DFT results

1. Sb3Mo on an a-HfSiO4 substrate: r2SCAN with HSE06 band edges (remark: a learned potential made the glass; doubtful) Schottky barrier height for holes 4.32 eV
2. Cu3NbS4(110) (P-43m)/GaAs(110) (F-43m) junction: r2SCAN+rVV10 with HSE06 band edges barrier height for holes going from Cu3NbS4 to GaAs -0.785 eV, barrier height for electrons going from GaAs to Cu3NbS4 0.488 eV
3. Mg3NF3(100) (Pm-3m)/YF3(010) (Pnma) junction: r2SCAN+rVV10 with HSE06 band edges barrier height for holes going from Mg3NF3 to YF3 4.86 eV, barrier height for electrons going from YF3 to Mg3NF3 0.0244 eV
4. NaMgAs(001) (P4/nmm)/MgI2(0001) (P-3m1) junction: r2SCAN+rVV10 with HSE06 band edges barrier height for holes going from NaMgAs to MgI2 3.66 eV, barrier height for electrons going from MgI2 to NaMgAs 1.28 eV
5. Nb3Pt(111) (Pm-3n)/Ca2AsI(0001) (R-3m): r2SCAN+rVV10 shortest interatomic distance across the interface 2.80 Å, interfacial dipole shift -0.0395 eV
6. SrSi/Si(110) Schottky junction: DFT-r2SCAN specific interfacial energy 0.686 J/m^2
7. Ge(110) (Fd-3m)/InP(100) (F-43m), fit 2: r2SCAN+rVV10 shortest interatomic distance across the interface 2.43 Å
8. Al2SbAs (space group I-42d): r2SCAN+rVV10 G 38 GPa, Young's modulus (Y) 95 GPa
9. Pt(110)/monolayer MoTe2 junction: r2SCAN+rVV10 with HSE06 band edges (remark: this method failed a lab check: a barrier's change between two contacts, against spectra) Schottky barrier height for electrons 0.820 eV, Schottky barrier height for holes 0.555 eV
10. Ba2Bi2O5(100) (P21/c)/NaLuS2(10-14) (R-3m) junction: r2SCAN+rVV10 with HSE06 band edges barrier height for holes going from Ba2Bi2O5 to NaLuS2 -0.522 eV, barrier height for electrons going from NaLuS2 to Ba2Bi2O5 -1.04 eV
11. SrSn0.25Ti0.75O3/Ba0.5Pb0.5Zr0.75Ge0.25O3 on KTaO3(001): a dielectric-dependent hybrid with spin–orbit coupling barrier height for holes going from SrSn0.25Ti0.75O3 to Ba0.5Pb0.5Zr0.75Ge0.25O3 -0.676 eV, theoretical E_g(SrSn0.25Ti0.75O3) 3.74 eV, theoretical E_g(Ba0.5Pb0.5Zr0.75Ge0.25O3) 4.61 eV
12. WSe2 on BiI3: r2SCAN+rVV10 binding energy per unit area 12.2 meV Å⁻², interfacial distance 3.67 Å, dipole-induced potential step at the interface 0.0231 eV